{"formula": "isolated slab with 3 metal-atom layers built from bulk P42/nmc Hf0.5Zr0.5O2 in the (101) orientation", "case": "indices in the a, b, c = 3.6, 3.6, 5.2 Å setting, Hf/Zr alternating plane by plane, after adsorption of 4 H2O per side per 45 Å² cell", "xc": "r2SCAN+rVV10", "remark": "not checked against measurements; it may have no barrier to the lower form; only metastable", "σ_surf along the 7.16 Å cell vector (tension-positive convention) [N/m]": -1.35, "in-plane surface stress normal to the 7.16 Å lattice vector (positive = tensile) [N/m]": 1.13, "absolute in-plane shear surface stress parallel to the 7.16 Å cell edge [N/m]": 0.00}